Computed values

(111) face of bare copper, ordered monolayer of the phosphonic acid C11H25O3P (R-PO(OH)2 → RPO3H* + ½ H2, R = undecyl); BEEF-vdW on rev-vdW-DF2 geometries (remark: this kind of calculation missed its lab check); molecular areal density of lowest energy per molecule (candidates 3.64, 4.55 and 5.21) 3.64 molecules/nm²
pristine (0001) face of the α polymorph of Al2O3, ordered monolayer of the amine C4H11N (R-NH2 → RNH2*, R = butyl); BEEF-vdW on rev-vdW-DF2 geometries (remark: this kind of calculation missed its lab check); molecular areal density of lowest energy per molecule (candidates 2.56, 3.41 and 5.11) 2.56 molecules/nm²
unfunctionalized Cu2O(111), ordered monolayer of the amine C10H6F17N (R-NH2 → RNH2*, R = 1H,1H,2H,2H-perfluorodecyl); BEEF-vdW on rev-vdW-DF2 geometries (remark: this kind of calculation missed its lab check; a non-stoichiometric surface may be more stable; at one density or more, includes a rearrangement of the surface; at one density or more, the reference surface relaxed to a lower form); molecular areal density of lowest energy per molecule (candidates 1.61, 2.15 and 3.23) 3.23 molecules/nm²
(110) face of bare tungsten, ordered monolayer of the phosphonic acid C12H27O3P (R-PO(OH)2 → RPO3* + H2, R = dodecyl); r²SCAN+rVV10 on rev-vdW-DF2 geometries (remark: this kind of calculation missed its lab check); molecular areal density of lowest energy per molecule (candidates 3.54, 4.04 and 4.72) 4.72 molecules/nm²
clean monoclinic HfO2(-111), ordered monolayer of the amine C12H27N (R-NH2 → RNH2*, R = dodecyl); r²SCAN+rVV10 on rev-vdW-DF2 geometries (remark: this kind of calculation missed its lab check); molecular surface concentration (2.29 or 4.58, whichever has the lower energy per molecule) 2.29 molecules/nm²
bare Ru(0001), ordered monolayer of the carboxylic acid C3H6O2 (R-COOH → RCOO* + ½ H2, R = ethyl); BEEF-vdW on rev-vdW-DF2 geometries (remark: this kind of calculation missed its lab check); molecular areal density of lowest energy per molecule (candidates 3.97, 4.54 and 5.29) 4.54 molecules/nm²
pristine (101) face of TiO2 in the anatase structure, ordered monolayer of the amine C12H27N (R-NH2 → RNH2*, R = dodecyl); r²SCAN+rVV10 on rev-vdW-DF2 geometries (remark: this kind of calculation missed its lab check); molecular areal density of lowest energy per molecule (candidates 2.58, 3.45 and 5.17) 2.58 molecules/nm²
bare Au(111), ordered monolayer of the carboxylic acid C9H18O2 (R-COOH → RCOO* + ½ H2, R = octyl); r²SCAN+rVV10 on rev-vdW-DF2 geometries (remark: this kind of calculation missed its lab check; without the herringbone reconstruction); molecular areal density of lowest energy per molecule (candidates 3.92, 4.58 and 5.49) 5.49 molecules/nm²
(110) face of bare molybdenum, ordered monolayer of the amine C4H11N (R-NH2 → RNH2*, R = butyl); r²SCAN+rVV10 on rev-vdW-DF2 geometries (remark: this kind of calculation missed its lab check); molecular areal density of lowest energy per molecule (candidates 3.58, 4.09 and 4.77) 3.58 molecules/nm²
(111) face of bare platinum, ordered monolayer of the thiol C4H10S (R-SH → RS* + ½ H2, R = butyl); BEEF-vdW on rev-vdW-DF2 geometries (remark: this kind of calculation missed its lab check); molecular areal density of lowest energy per molecule (candidates 3.75, 4.28 and 5) 3.75 molecules/nm²
unfunctionalized TiN(100), ordered monolayer of the alkyne C14H26 (R-C≡CH → RCC* + ½ H2, R = dodecyl); BEEF-vdW on rev-vdW-DF2 geometries (remark: this kind of calculation missed its lab check); molecular areal density of lowest energy per molecule (candidates 3.2, 3.74 and 4.48) 4.48 molecules/nm²
(111) face of bare silver, ordered monolayer of the phosphonic acid C8H19O3P (R-PO(OH)2 → RPO3H* + ½ H2, R = octyl); BEEF-vdW on rev-vdW-DF2 geometries (remark: this kind of calculation missed its lab check); molecular areal density of lowest energy per molecule (candidates 3.47, 3.97 and 4.63) 3.97 molecules/nm²
(111) face of bare iridium, ordered monolayer of the phosphonic acid C8H19O3P (R-PO(OH)2 → RPO3H* + ½ H2, R = octyl); rev-vdW-DF2 (remark: this kind of calculation missed its lab check); molecular areal density of lowest energy per molecule (candidates 3.93, 4.49 and 5.24) 3.93 molecules/nm²
(0001) face of bare cobalt, ordered monolayer of the thiol C11H24S (R-SH → RS* + ½ H2, R = undecyl); rev-vdW-DF2 (remark: this kind of calculation missed its lab check); molecular areal density of lowest energy per molecule (candidates 3.81, 4.76 and 5.44) 5.44 molecules/nm²
clean monoclinic ZrO2(-111), ordered monolayer of the carboxylic acid C13H26O2 (R-COOH → RCOO* + H*, R = dodecyl, H* on a surface anion); r²SCAN+rVV10 on rev-vdW-DF2 geometries (remark: this kind of calculation missed its lab check); molecular surface concentration (2.25 or 4.51, whichever has the lower energy per molecule) 2.25 molecules/nm²
clean monoclinic WO3(001), ordered monolayer of the carboxylic acid C13H26O2 (R-COOH → RCOO* + H*, R = dodecyl, H* on a surface anion); r²SCAN+rVV10 on rev-vdW-DF2 geometries (remark: this kind of calculation missed its lab check; at one density or more, protons moved, so the layer isn't quite the equation's product); molecular surface concentration (1.84 or 3.69, whichever has the lower energy per molecule) 3.69 molecules/nm²